Simulation summary

* Mg3ZnO4 (P3m1), (11-20) surface, 8.0 Å film: revPBE electron affinity 2.31 eV
* beta-lead(II) oxide, two-dimensional crystal, 1 layer: rev-vdW-DF2 electron affinity 2.15 eV
* orthorhombic In$_{3}$PAs$_{2}$(010) surface (Imm2), 12.7 Å film: HSE electron affinity 3.73 eV
* rhombohedral InBP$_{2}$(11$\bar{2}$0) surface (R3m), 7.3 Å film: GGA-PBEsol electron affinity 4.48 eV
* rhombohedral zinc zirconate(11$\bar{2}$0) surface (R3c), 10.6 Å film: GGA-PBEsol electron affinity 3.73 eV
* zinc blende gallium nitride(110) surface (F$\bar{4}$3m), 9.7 Å film: GGA-PBE electron affinity 4.30 eV; vs measured: GaN (P63mc): electron affinity 4.1 eV
* orthorhombic ordered Hf$_{0.5}$Ti$_{0.5}$O$_{2}$(100) surface (Pmn2$_{1}$), 7.8 Å film: GGA-PBE electron affinity 3.44 eV
* LiAlO2 (P41212), (001) surface, 11.0 Å film: PBE0@PBE electron affinity 1.73 eV